Calculated properties

r²SCAN+rVV10 predicts that Ag2CoSiO4 (space group I-42m, tetragonal) has a formation energy of -1.46 eV/atom.

DFT-HSE06 gives bixbyite yttrium oxide a lattice constant a of 10.59 Å, a density of 5.055 g/cm³ and a mean distance to the nearest neighbour of 2.249 Å. As measured, Y2O3 (Ia-3) has a = 10.603 Å (cubic) and a density of 5.03 g/cm³ (bcc).

SevenNet-l3i5 (machine-learned potential) gives YHfIr2 (space group P4/mmm) a formation energy of -0.94 eV/atom.

DFT (LDA) gives TiPtCuAl (space group F-43m, cubic) a volume of 13.7 Å³/atom.

DFT-PBEsol gives V6WO12 (space group R-3, rhombohedral) (keeping the In6WO12 lattice) (remark: doubtful: this method may have relaxed the cell to another structure than the given one) a density of states within about 0.4 eV of the Fermi level of 0.654 states/eV per atom and a spin polarisation near the Fermi level of 96.68 %.

BEEF-vdW predicts that Ti2S2SeTe (space group P3m1, trigonal) has a formation energy of -1.11 eV/atom.

DFT-PBEsol gives Y2InS (space group R-3m, rhombohedral) a volume of 24.2 Å³/atom.

DFT-PBEsol predicts that InBNP (space group R3m, rhombohedral) (pressure: 5 GPa) has a lowest optical phonon at the zone centre (negative if imaginary) of 137.6 cm⁻¹.

r²SCAN+SOC gives Ir3Ru (space group P4/mmm, tetragonal) a volume of 14.0 Å³/atom.

DFT-r2SCAN gives LaNbS4 (space group P2/c) a mean distance from the S site to its first shell of neighbours of 2.418 Å.

DD-r²SCANH gives Al2SSe2 (space group Cc, monoclinic) a calculated smallest direct gap of 4.437 eV.

HSE06+D3(BJ) gives GaAt3 (space group C2/m) a bulk modulus of 19 GPa.

MACE-MPA-0 (machine-learned potential) predicts that Hf4CoSi (space group I422, tetragonal) has a formation energy of -0.50 eV/atom.

DFT-r2SCAN gives ZrZn2Sb (space group I-4m2) a volume of 18.6 Å³/atom.

PBEsol+DMFT gives ScPd2AgGa2 (space group P-3m1, trigonal) a largest lasting moment of a d shell in the paramagnet of 0.007 μB, a largest instantaneous moment of a d shell of 0.737 μB and a mass enhancement of the quasiparticles of 1.009.

SevenNet-0 (machine-learned potential) predicts that NiAu4Cu2 (space group I4/mmm, tetragonal) has a formation energy of 0.03 eV/atom.